Calculated properties

With HSE06 hybrid DFT, we obtain for the (10-10) surface of Na3Sr3Sb2Bi (P-62m) (14.2 Å film) a mean nearest-neighbor separation of 3.199 Å, a slab thickness d between the centres of the outermost atoms of 12.86 Å and a shortest nearest-neighbor distance of 3.047 Å.

Calculations on a (1 0 0) slab of AgBaSeF (#129) (8.6 Å thick layer) with HSE06 hybrid DFT yield a mean nearest-neighbor separation of 2.590 Å, a slab thickness d between the centres of the outermost atoms of 6.673 Å and a shortest nearest-neighbor distance of 2.518 Å.

Calculations on a (1 1 0) slab of Ga2Mg (#139) (10.7 Å thick layer) with r2SCAN meta-GGA yield a mean nearest-neighbor separation of 2.829 Å, a slab thickness d between the centres of the outermost atoms of 8.680 Å and a shortest nearest-neighbor distance of 2.729 Å.

Calculations on a (10-10) slab of NiCa6As2 (#189) (6.8 Å thick layer) with r2SCAN meta-GGA yield a mean nearest-neighbor separation of 2.902 Å, a slab thickness d between the centres of the outermost atoms of 5.786 Å and a shortest nearest-neighbor distance of 2.850 Å.

With r2SCAN meta-GGA, we obtain for a (10-10) slab of Al3ZnSc2 (#194) (9.2 Å thick layer) a mean nearest-neighbor separation of 2.750 Å, a slab thickness d between the centres of the outermost atoms of 8.046 Å and a shortest nearest-neighbor distance of 2.501 Å.

With HSE06 hybrid DFT, we obtain for a (0001) slab of Bi2Se3 (#167) (6.5 Å thick layer) a mean nearest-neighbor separation of 2.751 Å, a slab thickness d between the centres of the outermost atoms of 4.925 Å and a shortest nearest-neighbor distance of 2.697 Å.

Calculations on a (1 0 0) slab of CdK2GeO4 (#82) (5.9 Å thick layer) with r2SCAN meta-GGA yield a mean nearest-neighbor separation of 2.035 Å, a slab thickness d between the centres of the outermost atoms of 4.607 Å and a shortest nearest-neighbor distance of 1.755 Å.

With HSE06 hybrid DFT, we obtain for a (0001) slab of La2Se3 (#167) (13.0 Å thick layer) a mean nearest-neighbor separation of 2.935 Å, a slab thickness d between the centres of the outermost atoms of 10.16 Å and a shortest nearest-neighbor distance of 2.867 Å.

Calculations on a (1 0 0) slab of NbFeGe2 (#129) (7.2 Å thick layer) with DFT (PBEsol) yield a mean nearest-neighbor separation of 2.484 Å, a slab thickness d between the centres of the outermost atoms of 5.667 Å and a shortest nearest-neighbor distance of 2.363 Å.

Calculations on a (11-20) slab of SnPb3O6 (#148) (5.9 Å thick layer) with HSE06 hybrid DFT yield a mean nearest-neighbor separation of 2.066 Å, a slab thickness d between the centres of the outermost atoms of 5.122 Å and a shortest nearest-neighbor distance of 1.958 Å.

Calculations on a (1 0 0) slab of NbTa2Ge2 (#127) (10.2 Å thick layer) with r2SCAN meta-GGA yield a mean nearest-neighbor separation of 2.617 Å, a slab thickness d between the centres of the outermost atoms of 8.959 Å and a shortest nearest-neighbor distance of 2.572 Å.

With r2SCAN meta-GGA, we obtain for a (10-10) slab of AlCrTaC (#186) (7.7 Å thick layer) a mean nearest-neighbor separation of 2.188 Å, a slab thickness d between the centres of the outermost atoms of 6.898 Å and a shortest nearest-neighbor distance of 1.938 Å.

With DFT (PBEsol), we obtain for a (1 1 0) slab of AlMn2Cr (#123) (4.0 Å thick layer) (remark: doubtful) a mean nearest-neighbor separation of 2.385 Å, a slab thickness d between the centres of the outermost atoms of 2.861 Å and a shortest nearest-neighbor distance of 2.332 Å.

With r2SCAN meta-GGA, we obtain for a (1 1 0) slab of PtRhFeMg (#216) (6.4 Å thick layer) a mean nearest-neighbor separation of 2.584 Å, a slab thickness d between the centres of the outermost atoms of 4.956 Å and a shortest nearest-neighbor distance of 2.519 Å.

Calculations on an ultrathin sheet of ReMoTaSe6 (#8) (3-layer-thick film) with HSE06+D3 yield a mean nearest-neighbor separation of 2.507 Å, a z_max − z_min of the atomic positions of 16.57 Å and an average interlayer spacing of 6.605 Å.

With DFT (PBEsol), we obtain for a (100) slab of PdLaSb2 (roughly 9 Å in thickness, outermost Sb sites occupied by As) a mean nearest-neighbor separation of 2.743 Å, a z_max − z_min of the atomic positions of 6.782 Å and a d_NN between a substituted site and the rest of the film of 2.430 Å.

Calculations on a (1 0 0) slab of PtTa4 (#87) (7.1 Å thick layer) with r2SCAN meta-GGA yield a mean nearest-neighbor separation of 2.709 Å, a slab thickness d between the centres of the outermost atoms of 6.123 Å and a shortest nearest-neighbor distance of 2.683 Å.

With r2SCAN meta-GGA, we obtain for a (0 1 0) slab of Zn3Cu2 (#43) (9.2 Å thick layer) a mean nearest-neighbor separation of 2.486 Å, a slab thickness d between the centres of the outermost atoms of 8.472 Å and a shortest nearest-neighbor distance of 2.449 Å.

With r2SCAN meta-GGA, we obtain for a (1 0 1) slab of CuZr4Sc (#123) (12.3 Å thick layer) a mean nearest-neighbor separation of 2.940 Å, a slab thickness d between the centres of the outermost atoms of 11.09 Å and a shortest nearest-neighbor distance of 2.780 Å.

With r2SCAN meta-GGA, we obtain for the (100) surface of Co2NiAgAl4 (Cmmm) (15.1 Å film) a mean nearest-neighbor separation of 2.470 Å, a slab thickness d between the centres of the outermost atoms of 14.42 Å and a shortest nearest-neighbor distance of 2.392 Å.

Calculations on a (0 0 1) slab of Zn2NI (#62) (11.8 Å thick layer) with HSE06 hybrid DFT yield a mean nearest-neighbor separation of 2.124 Å, a slab thickness d between the centres of the outermost atoms of 10.26 Å and a shortest nearest-neighbor distance of 1.836 Å.

Calculations on a (110) slab of ordered MgZr0.5Ti0.5 (roughly 8 Å in thickness, outermost Mg sites occupied by Li) with DFT (PBEsol) yield a mean nearest-neighbor separation of 2.874 Å, a z_max − z_min of the atomic positions of 6.610 Å and a d_NN between a substituted site and the rest of the film of 2.966 Å.

Calculations on a (11-20) slab of ZrNaS2 (#166) (5.4 Å thick layer) with r2SCAN meta-GGA yield a mean nearest-neighbor separation of 2.582 Å, a slab thickness d between the centres of the outermost atoms of 4.063 Å and a shortest nearest-neighbor distance of 2.487 Å.

Calculations on the (100) surface of CdHg4S2Se3 (I-4m2) (4.3 Å film) with r2SCAN meta-GGA yield a mean nearest-neighbor separation of 2.536 Å, a slab thickness d between the centres of the outermost atoms of 2.831 Å and a shortest nearest-neighbor distance of 2.471 Å.

Calculations on a (1 0 0) slab of NiPdFe2 (#139) (7.2 Å thick layer) with DFT (PBEsol) yield a mean nearest-neighbor separation of 2.498 Å, a slab thickness d between the centres of the outermost atoms of 5.605 Å and a shortest nearest-neighbor distance of 2.472 Å.

Calculations on the (010) surface of Au2GaTe3 (Cc) (6.6 Å film) with r2SCAN meta-GGA yield a mean nearest-neighbor separation of 2.630 Å, a slab thickness d between the centres of the outermost atoms of 4.965 Å and a shortest nearest-neighbor distance of 2.598 Å.

With r2SCAN meta-GGA, we obtain for the (010) surface of MnFeB2 (Amm2) (8.7 Å film) a mean nearest-neighbor separation of 1.951 Å, a slab thickness d between the centres of the outermost atoms of 7.377 Å and a shortest nearest-neighbor distance of 1.716 Å.

With HSE06 hybrid DFT, we obtain for a (1 1 0) slab of ordered GeS0.5Te0.5 (#11) (13.1 Å thick layer) a mean nearest-neighbor separation of 2.555 Å, a slab thickness d between the centres of the outermost atoms of 13.21 Å and a shortest nearest-neighbor distance of 2.391 Å.

With r2SCAN meta-GGA, we obtain for a (10-10) slab of PtTe (#194) (3.7 Å thick layer) a mean nearest-neighbor separation of 2.745 Å, a slab thickness d between the centres of the outermost atoms of 2.064 Å and a shortest nearest-neighbor distance of 2.745 Å.

Calculations on the (10-11) surface of Ti3In2 (R-3m) (7.8 Å film) with DFT (PBEsol) yield a mean nearest-neighbor separation of 2.798 Å, a slab thickness d between the centres of the outermost atoms of 6.870 Å and a shortest nearest-neighbor distance of 2.767 Å.

Calculations on a (0 0 1) slab of Al2Ti (#59) (8.4 Å thick layer) with r2SCAN meta-GGA yield a mean nearest-neighbor separation of 2.821 Å, a slab thickness d between the centres of the outermost atoms of 7.163 Å and a shortest nearest-neighbor distance of 2.818 Å.

With r2SCAN meta-GGA, we obtain for the (110) surface of Ti2Ru3Ga (P4/mmm) (8.6 Å film) a mean nearest-neighbor separation of 2.559 Å, a slab thickness d between the centres of the outermost atoms of 6.787 Å and a shortest nearest-neighbor distance of 2.522 Å.